First-principles data

trinickel silicide (Ni3Si) (No. 221), S interstitial defect, under 1 bar of S2, if no compound forms
functional: PBEsol on rescaled r2SCAN geometries
remark: not checked against measurements; the small cell strains the interstitial, raising its energy
log10 of the equilibrium concentration of dissolved S in atoms per host atom at 100 °C: -47.2
log10 of the equilibrium concentration of dissolved S in atoms per host atom at 400 °C: -28.2
log10 of the equilibrium concentration of dissolved S in atoms per host atom at 800 °C: -19.3

TiAl3 (I4/mmm), interstitial S, under 1 bar of S2, if no compound forms
functional: r2SCAN meta-GGA
remark: not checked against measurements
log10 of the equilibrium concentration of dissolved S in atoms per host atom at 100 °C: -24.9
log10 of the equilibrium concentration of dissolved S in atoms per host atom at 400 °C: -16.2
log10 of the equilibrium concentration of dissolved S in atoms per host atom at 800 °C: -12.1

titanium disilicide (TiSi2) (No. 63), S interstitial defect, under 1 bar of S2, if no compound forms
functional: r2SCAN meta-GGA
remark: not checked against measurements
log10 of the equilibrium concentration of dissolved S in atoms per host atom at 100 °C: -63.6
log10 of the equilibrium concentration of dissolved S in atoms per host atom at 400 °C: -37.5
log10 of the equilibrium concentration of dissolved S in atoms per host atom at 800 °C: -25.3

titanium (Ti) (No. 194), S interstitial defect, under 1 bar each of H2S and H2, if no compound forms
functional: RPBE on rescaled r2SCAN geometries
remark: not checked against measurements; beyond the dilute limit, so only a formal value
log10 of the equilibrium concentration of dissolved S in atoms per host atom at 100 °C: 15.3
log10 of the equilibrium concentration of dissolved S in atoms per host atom at 400 °C: 7.2
log10 of the equilibrium concentration of dissolved S in atoms per host atom at 800 °C: 3.6

pentatitanium trisilicide (Ti5Si3) (No. 193), S interstitial defect, under 1 bar each of H2S and H2, if no compound forms
functional: r2SCAN meta-GGA
remark: not checked against measurements; beyond the dilute limit, so only a formal value
log10 of the equilibrium concentration of dissolved S in atoms per host atom at 100 °C: 36.1
log10 of the equilibrium concentration of dissolved S in atoms per host atom at 400 °C: 18.4
log10 of the equilibrium concentration of dissolved S in atoms per host atom at 800 °C: 10.3

aluminium (Al) (No. 225), vacancy-trapped sulfur, vacancies in equilibrium, under 1 bar each of H2S and H2, if no compound forms
functional: r2SCAN+rVV10 on rescaled r2SCAN geometries
remark: not checked against measurements
log10 of the equilibrium concentration of dissolved S in atoms per host atom at 100 °C: -11.6
log10 of the equilibrium concentration of dissolved S in atoms per host atom at 400 °C: -6.8
log10 of the equilibrium concentration of dissolved S in atoms per host atom at 800 °C: -4.4

zirconium(III) nitride (ZrN) (No. 225), S interstitial defect, S takes a site of N and pushes that atom out, under 1 bar each of H2S and H2, if no compound forms
functional: r2SCAN meta-GGA
remark: not checked against measurements; the lowest interstitial has a host atom off its site, which may take a high barrier to reach; in the undisturbed crystal it would dissolve less, bind to vacancies much more strongly and perhaps move faster; the small cell strains the interstitial, raising its energy
log10 of the equilibrium concentration of dissolved S in atoms per host atom at 100 °C: -72.3
log10 of the equilibrium concentration of dissolved S in atoms per host atom at 400 °C: -40.9
log10 of the equilibrium concentration of dissolved S in atoms per host atom at 800 °C: -26.2

RuO2 (P42/mnm), interstitial S, under 1 bar each of H2S and H2, if no compound forms
functional: r2SCAN+rVV10 on rescaled r2SCAN geometries
remark: not checked against measurements; run without spin, though r2SCAN would give the crystal moments
log10 of the equilibrium concentration of dissolved S in atoms per host atom at 100 °C: -51.5
log10 of the equilibrium concentration of dissolved S in atoms per host atom at 400 °C: -30.0
log10 of the equilibrium concentration of dissolved S in atoms per host atom at 800 °C: -20.0